{"formula": "B19 AuTi", "sg": "Pmma, No. 51", "xc": "PBEsol+SOC", "magnetic moment [μ_B/atom]": 0.4}
{"formula": "hafnium zirconium tin selenide HfZr2SnSe8", "sg": "P-3m1, No. 164", "xc": "HSE06+D3(BJ)", "calculated maximum gap around the Fermi energy [eV]": 0.982, "calculated energy of the lowest unoccupied state relative to the highest occupied state [eV]": 0.982}
{"formula": "Fe2Co2Pd intermetallic", "case": "(101)-oriented slab, about 11 Å thick (on the ordered crystal's own axes), with Pt for the outermost Co", "xc": "PBEsol", "remark": "doubtful: the cells may differ in a second way, such as a distortion that only some of them made, so their differences needn't come from the stated change", "magnetic moment [μ_B/atom]": 1.7}
{"formula": "manganese bismuth telluride MnBi2Te4", "sg": "P-1, No. 2", "case": "neutral bismuth-on-tellurium antisite defect (site 3 of 4), 28-atom cell", "xc": "PBEsol", "remark": "not the ground state", "net spin magnetisation per cell [Bohr magnetons]": 19, "highest spin moment of any atom [Bohr magnetons]": 4.215}
{"formula": "strontium nickel tantalum oxide Sr2NiTaO6", "sg": "I4/m, No. 87", "case": "neutral tantalum-on-strontium antisite defect, 40-atom cell", "xc": "r2SCAN", "density of electronic states g(E) within roughly 0.4 eV on either side of the Fermi level [states/eV per atom]": 0.165, "spin polarisation in the vicinity of the Fermi level [%]": 42.46, "net spin magnetisation per cell [Bohr magnetons]": 7, "highest spin moment of any atom [Bohr magnetons]": 1.515}
{"formula": "CoCu2Al4", "sg": "R-3m", "case": "(11-20) surface, 4.1 Å film", "xc": "PBEsol", "spin polarisation in the vicinity of the Fermi level [%]": -15.83, "highest spin moment of any atom [Bohr magnetons]": 1.429}
{"formula": "Bi2AsS2(010) slab", "sg": "C2/m, No. 12", "case": "6.1 Å film", "xc": "LDA", "remark": "doubtful: it includes the strain energy of another functional's geometry", "E_surf [J/m^2]": 0.8}
{"formula": "ordered KHf0.5Zr0.5O3", "sg": "Cm, No. 8", "xc": "PBEsol", "remark": "doubtful: two programs disagree under PBEsol", "hole effective mass (harmonic mean over directions) [m0]": 2.879}
{"formula": "CoNi3Cu4 intermetallic", "sg": "P-4m2, No. 115", "case": "iron atom occupying a cobalt lattice site, 1 in 4", "xc": "BEEF-vdW", "density of electronic states g(E) within roughly 0.4 eV on either side of the Fermi level [states/eV per atom]": 0.967, "spin polarisation in the vicinity of the Fermi level [%]": -52.89, "net spin magnetisation per cell [Bohr magnetons]": 12.07, "highest spin moment of any atom [Bohr magnetons]": 2.843}
{"formula": "titanium tantalum nitride Ti4TaN4", "sg": "I4/m, No. 87", "case": "neutral missing tantalum atom, 36-atom cell, from the pure elements", "xc": "LDA", "remark": "doubtful: it includes the strain energy of another functional's geometry", "defect formation energy [eV]": 2.6}
{"formula": "MgYAg6 intermetallic", "sg": "C2/m, No. 12", "xc": "HSE06", "density of electronic states g(E) within roughly 0.4 eV on either side of the Fermi level [states/eV per atom]": 0.327}
{"formula": "MnFe3", "sg": "P63/mmc", "case": "(0001) surface, 7.8 Å film", "xc": "TM", "remark": "doubtful: it includes the strain energy of another functional's geometry", "E_surf [J/m^2]": 2.4}